First-principles data

Within G0W0 from r2SCAN + r2SCAN relaxation energies, an Ir_Al center in indium aluminum phosphide (InAlP2) in P-4m2 (remark: spin-orbit coupling matters here, and is left out; less sure for a partly filled d or f shell; a charge may not be stable; a lower state may be missing; not converged with the cell's size; not checked against measurements) is found to have a (1+/2+) double donor level above the valence band of 0.26 eV.

A Fe_i center in ruthenium monosilicide (RuSi) in Pm-3m was studied in PBEsol on r2SCAN geometries (remark: not checked against measurements), where its E_sol(Fe) vs. bulk Fe equals 5.68 eV.

Within r2SCAN+rVV10 on rev-vdW-DF2 geometries, an ordered monolayer of the thiol C10H5F17S (R-SH → RS* + H*, R = 1H,1H,2H,2H-perfluorodecyl, H* on a surface anion) on pristine GaN(10-10) (3.04 molecules per nm², 1 per cell) (remark: not checked against measurements) is found to have an average reaction energy per adsorbate (uncoated surface and gas as reference, negative = favourable) of -3.72 eV.

the second transition state in the aqueous oxidation of the Si-C bond of SiF3-CH2SiH3 (a cluster model of SiC or SiCO) by H2O2 (3 further explicit waters, etchant at 1 mol/L, multistep oxidation; at this point: Si-O forms, C-O forms, Si-C breaks, O-O breaks and H transfer) was studied in B3LYP-D4/C-PCM, where its Si–C(leaving group) distance equals 2.019 Å, its abs(ν_imag) equals 514 1/cm, its silicon–oxygen separation along the forming bond equals 2.927 Å and its angle between the incoming and leaving groups at the reaction center equals 104 deg.